ωB97M-V//ωB97X-D3(BJ) gives gaseous Si(vinyl)F2 (name: difluoro(vinyl)silicon) a Si 3p character of the orbital vacated on vertical ionization of 41 %, a Si 3s character of the orbital vacated on vertical ionization of 23 %, a C 2p character of the orbital vacated on vertical ionization of 14 %, a F 2p character of the orbital vacated on vertical ionization of 12 %, a proportion of the orbital losing an electron on vertical ionization that is not described by the free atoms' occupied shells of 6 % and a r_rms (ionized orbital, vertical ionization) of 1.7 angstrom. r²SCAN gives an In atom (bonded to 5 O; 3.80 Å from the defect) at interstitial H (charge -1; as H on metal; nearest metals In at 2.0 Å, In at 2.1 Å, In at 2.3 Å, Zn at 2.8 Å and Ga at 3.4 Å) in amorphous indium gallium zinc oxide with an atomic ratio of In:Ga:Zn = 5:1:3 (remark: such values missed their lab check, which had only other elements; a learned potential made the glass; usually not the lowest form at this charge) a C_Q (e²qQ/h) of ¹¹⁵In of -158 MHz and a quadrupolar asymmetry of 0.64. HSE06 on r2SCAN geometries gives a Ga atom (bonded to 4 O; 3.44 Å from the defect) at interstitial H (charge -1; as H on metal; nearest metals Ga at 1.6 Å, Zn at 2.4 Å, Ga at 3.0 Å, Ga at 3.2 Å and Zn at 3.3 Å) in amorphous Ga-Zn mixed oxide with a molar Ga-to-Zn ratio of 1:1 (remark: such values missed their lab check; a learned potential made the glass; usually not the lowest form at this charge) a nuclear quadrupole coupling constant C_Q of ⁷¹Ga of -14.4 MHz. HSE06 predicts that the point defect Cr_i in monoclinic ZrO2 in P2_1/c (remark: a lower state may be missing; this method missed its lab check) has a highest thermodynamically stable charge state of 4 e and a lowest value of q among the stable charge states of -1 e. B3LYP-D4/C-PCM predicts that the third transition state in the aqueous cleavage of the Ge-H bond of Ge(OH)3-H by OH⁻ (3 further explicit waters, etchant at 1 mol/L, associative path; at this point: H transfer) has a germanium–hydrogen separation along the bond to the leaving group of 3.343 angstrom and an imaginary frequency magnitude of 1216 1/cm. ωB97M-V//ωB97X-D3(BJ) predicts that the gas-phase dissociative ionization e⁻ + CF2=CFCH=CH2 → CH2CHCCF2⁺ + F + 2 e⁻ (parent molecule: 1,1,2-trifluoro-1,3-butadiene) has a thermochemical onset at 0 K of 13.33 eV. r2SCAN+rVV10 gives the reaction Hf-O + H2O → Hf-OH + H-O of one molecule with one Hf-O bond in amorphous-phase HfSiO4 (one bond chosen as representative, 2.07 Å long, coordination 6 O at the attacked Hf and 3 Hf at the leaving O, angles to the bond at that O 98° and 138°) (remark: barely checked against measurements; a learned potential made the glass; other bonds change too; probably about 0.2 eV too low, to judge by coupled cluster on molecules; the search is unsure in glasses with a metal; the attacked bond doesn't fully break) a TS energy (relative to the isolated molecule and bare glass) of 0.15 eV. r²SCAN predicts that an O atom (bonded to 3 In and 1 Zn; to 3 In without the defect; 2.90 Å from the defect) at an O vacancy (charge +2; the missing O was bonded to 3 In and 1 Ga; nearest metals Ga at 2.1 Å, In at 2.3 Å, In at 2.4 Å, In at 2.8 Å and Zn at 2.9 Å) in amorphous In-Ga-Zn oxide (In:Ga:Zn = 3:2:1) (remark: not checked against measurements; a learned potential made the glass; includes a lasting rearrangement of the glass; without the cell's charged background, about 0.2 eV higher per unit of positive charge; with the core hole its sign may differ) has an O 1s XPS binding energy shift (initial-state approximation) referenced to the mean of all O sites in the defect-free film of 0.34 eV and an O 1s binding energy shift without final-state effects, relative to the same atom in the absence of the defect of 0.48 eV.